Calculated properties

rev-vdW-DF2 gives adsorbed MoO2Cl2 on bare Rh(111) (coverage 1.01 × 10¹⁴ cm⁻², molecular state) (remark: the same calculation in r2SCAN+rVV10 missed its lab check; at best metastable, as a reacted form is lower in r2SCAN+rVV10) an adsorption energy (negative if bound) of -1.87 eV.
harmonic transition-state theory on RPBE//rev-vdW-DF2 predicts that the elementary step SiHCl* + * → SiH* + Cl* on tetragonal MoSi2(112) with Si termination has a log10 of the forward rate constant in s⁻¹ (200 °C) of 9.5, a log10 of the forward rate constant in s⁻¹ (300 °C) of 10.0 and a log10 of the forward rate constant in s⁻¹ (400 °C) of 10.4.
r²SCAN+rVV10 gives a (110) slab in vacuum with 10 cation layers cleaved from bulk rock-salt GaN (space group Fm-3m) (unpassivated) (remark: the same calculation in HSE06 missed its lab check; it may have no barrier to the lower form; only metastable; the k-mesh can miss a band edge) an ionisation energy (from the bulk band edge, mean of both faces) of 5.28 eV.
HSE06 on r²SCAN+rVV10 geometries gives Bi-doped m-Hf0.5Zr0.5O2 (P21/c), 12.5 cat% Bi, with 3.12% compensating O vacancies (0 GPa, Hf14Zr14Bi4O62 quasirandom supercell, single configuration) (remark: not checked against measurements) a calculated band gap (counting any defect levels) of 3.60 eV.
HSE06 (relaxed in HSE06) predicts that the F_O defect in amorphous Ga2O3 (site: O, original bonds: O–Ga 1.83 Å, O–Ga 1.93 Å, O–Ga 1.95 Å) (remark: a learned potential made the glass; not checked against measurements; one site in one model) has a reaction energy of filling the O vacancy (negative if favourable) (from ½F2, charge 0 when empty and +1 when filled, Fermi level at the conduction band minimum) of -4.00 eV and a reaction energy of filling the O vacancy (negative if favourable) (from ½F2, charge +2 when empty and +1 when filled, Fermi level at the conduction band minimum) of -5.17 eV.
PBE0-D3(BJ) on r²SCAN+rVV10 geometries predicts that the reaction Si-H + H2O → Si-OH + H2 of one molecule with one Si-H bond in amorphous SiN:H containing 20 at.% hydrogen (modeled as Si44N62H26) (evaluated at one typical 1.48 Å bond, with the attacked Si centre forming one Si–H bond (1.48 Å) and three Si–N bonds (1.74, 1.75, 1.78 Å), and the displaced H linked to 1 Si) (remark: barely checked against measurements; the glass is a bond-switching model; probably about 0.2 eV too low, to judge by coupled cluster on molecules) has a transition-state energy (relative to the free gas and the empty glass) of 1.52 eV and an activation barrier (from the molecule's lowest state beside the bond) of 2.18 eV.
r²SCAN+rVV10 gives the band of the symmetric C-H stretch of CH3 bonded to C (4 modes per cell) at the reacting site after the step Hf(NEtMe)4 → Hf(NEtMe)3* + NEtMe* on bare Si(100), with buckled dimers (p(2×2)) (1.2 nm² cell) (remark: the product may have lower forms) a harmonic wavenumber of the band's lowest mode of 2987 cm-1, a harmonic wavenumber of the band's highest mode of 3020 cm-1, a harmonic wavenumber (as seen by a field normal to the surface) of 3010 cm-1 and a harmonic wavenumber (as seen by a field parallel to the surface) of 3003 cm-1.
r²SCAN with semicore states predicts that a Zn atom (bonded to 4 O at 1.92 to 2.06 Å) in a-InGaZnO (In:Ga:Zn = 5:1:6) (defect-free, melt-quenched sample 3) (remark: such values missed their lab check; a learned potential made the glass) has a quadrupole coupling C_Q of ⁶⁷Zn of 24.8 MHz.
HSE06-D3(BJ)//r²SCAN+rVV10 gives the reaction O-H* + TaCl5 → O-TaCl4* + HCl (first ligand exchange) on (0001)-oriented α-Al2O3 with a hydroxylated surface, 15.3 bridge-bonded OH per nm² (A = 1.37 nm² per surface cell) (remark: r2SCAN+rVV10 missed its lab check on barriers; a lower path may exist) an activation barrier (from an intermediate) of 0.87 eV, a transition-state energy (relative to the separated reactants) of -1.07 eV, a reverse barrier (from an intermediate) of 0.71 eV and an overall barrier (largest rise from any state to a later one, desorption included) of 0.90 eV.
r²SCAN+rVV10 gives carbon (C) [P63/mmc] (graphite-type structure, uniaxial tension along [2-1-10], all other stress components relaxed) a strain energy (at 15% tensile strain) of 492.8 meV/atom, a strain energy (at 17.5% tensile strain) of 635.8 meV/atom, a strain energy (at 18.8% tensile strain) of 710.3 meV/atom, a strain energy (at 19.4% tensile strain) of 748.4 meV/atom, a strain energy (at 20% tensile strain) of 786.0 meV/atom and a strain energy (at 22.5% tensile strain) of 941.0 meV/atom.
r²SCAN with semicore states predicts that an O atom (bonded to 1 In, 1 Ga and 1 Zn at 1.81 to 2.15 Å) in underdense amorphous InGaZnO4 of density 5.53 g/cm³ (defect-free, melt-quenched sample 7) (remark: such values missed their lab check; a learned potential made the glass; the sign means little, as η is near 1) has a quadrupole coupling C_Q of ¹⁷O of -4.53 MHz.
DFT-r2SCAN predicts that the Σ9 (114)[1-10] symmetric tilt grain boundary in bcc Mo (tension normal to the boundary at 0 K, lateral lattice fixed, 36-site bicrystal, minimum width 4.5 Å, boundary spacing 14 Å, 520 eV cutoff) has a mean lateral stress (at the highest normal stress, tension positive) of 14.5 GPa and a shear stress on the boundary plane (at the highest normal stress) of 0.0 GPa.
harmonic transition-state theory on optB88-vdW//rev-vdW-DF2 predicts that the reaction Al(CH3)3Cl* → Al(CH3)2Cl* + CH3* on Cu(111) (remark: the same calculation in rev-vdW-DF2 missed its lab check on barriers) has a log10 of the forward rate constant in s⁻¹ (200 °C) of 8.5, a log10 of the forward rate constant in s⁻¹ (300 °C) of 9.1, a log10 of the forward rate constant in s⁻¹ (400 °C) of 9.6 and a log10 of the backward rate constant in s⁻¹ (300 °C, per site at unit coverages) of 8.0.
LC-ωPBE-D3(BJ)/SMD//B3LYP-D4 predicts that the aqueous cleavage of the In-O bond of In(OH)2(H2O)-OSn(OH)3 (a cluster model of an oxide of In, Ga, Zn or Sn, such as IGZO or ITO) by HCl (3 additional explicit water molecules, 1 M preassociated etchant, incoming ligand binds to the metal first) (remark: this method missed its lab check; the change with temperature is unreliable; the metal has fewer neighbors than in many solids, so may react far more easily than its film; the metal may hold too few waters; ωB97M-V's barriers on metals are below measured ones; forms with a further bridge, which can be much lower, were left out) has a log10 of the Eyring rate per bond in s⁻¹ (80 °C, 1 mol/L of preassociated etchant) of 5.7.
ωB97X-D3(BJ) gives gaseous SiMe2(SMe)⁺ (singlet, cation of: (methanethiolato)dimethylsilicon) a zero-point energy of 3.102 eV.
LAK on r²SCAN geometries gives a Ga atom (neighbours O at 1.81, 1.84, 1.85 and 1.86 Å; nearest metal Ga at 2.82 Å; 2.36 Å from the defect) at an O vacancy holding two H (charge +1; as two H on metals; the missing O was bonded to 2 Ga and 2 Zn; nearest metals Ga at 2.0 Å, Zn at 2.0 Å, Zn at 2.3 Å, Ga at 2.4 Å and Ga at 3.3 Å) in Ga-Zn-O in the amorphous phase (Ga:Zn at. ratio 5:1) (remark: a learned potential made the glass; the isotropic part lacks core polarization; this form is never the stable one in HSE06) an isotropic ⁶⁹Ga hyperfine coupling of -24.5 MHz, a principal ⁶⁹Ga hyperfine value (smallest in size) of -21.7 MHz, a principal ⁶⁹Ga hyperfine value (middle in size) of -25.3 MHz and a principal ⁶⁹Ga hyperfine value (largest in size) of -26.5 MHz.
ωB97M-V//ωB97X-D3(BJ) predicts that gaseous P(OMe)3 (name: trimethoxyphosphine) has a change in the cation's energy on relaxing from the neutral's geometry of -1.04 eV.
B2GP-PLYP-D3(BJ)//ωB97X-D3(BJ) predicts that the gas-phase dissociative electron attachment e⁻ + SiMe(NH2)3 → Si(NH2)3 + CH3⁻ (remark: not checked against measurements) has a thermochemical threshold energy at 0 K of 3.98 eV.
one-shot HSE06 on r²SCAN+rVV10 orbitals and geometries predicts that a freestanding ZrO2 membrane with (111) faces and 5 cation layers, derived from the cubic Fm-3m polymorph (at -3% biaxial strain, bare, held to its symmetry) (remark: not checked against measurements; keeps its phase only while its symmetry is held; the k-mesh can miss a band edge) has an ionisation energy (mean of both faces) of 8.23 eV, an electron affinity (mean of both faces) of 2.88 eV and a calculated band gap (counting any surface states) of 5.35 eV.
RPBE gives the L12 Al3Sc(111) / MnP-type NiSi(010) junction (listed from the bottom up, strained by up to 1.9%, each crystal's close-packed rows turned from the last one's by 14°) (remark: the same calculation in r2SCAN missed its lab check; an idealized interface) a work of adhesion (between the lower Al3Sc and the upper NiSi) of 2.19 J/m².
rev-vdW-DF2 gives TiF/C49-TiSi2(021) (Si-terminated, a < c < b) a shortest bond from adsorbate Ti to surface Si of 2.52 Å, a shortest bond from adsorbate Ti to surface Ti of 2.89 Å and a Ti-F bond length within the adsorbate of 1.79 Å.
CCSD(T)//ωB97X-D3(BJ) gives dissociative ionization of gas-phase TiO(OH) by electron impact to give Ti(OH)⁺ + O + 2e⁻ (remark: not checked against measurements; some of this molecule's thresholds have a large triples correction) a thermochemical threshold energy at 0 K of 13.62 eV.
CCSD(T)//ωB97X-D3(BJ) gives the gas-phase dissociative electron attachment e⁻ + GeClI → GeCl + I⁻ (remark: not checked against measurements) a thermochemical threshold energy at 0 K of -0.25 eV.
r²SCAN+rVV10 gives Zn-Ti co-doped wurtzite AlN with 16.7% Zn and 16.7% Ti on the cation sites (film orientation (0001), -3% biaxial strain, Al32Zn8Ti8N48 simulation cell, one quasi-random structure) (remark: not checked against measurements) a lattice constant a of 3.069 Å and a lattice constant c of 5.145 Å.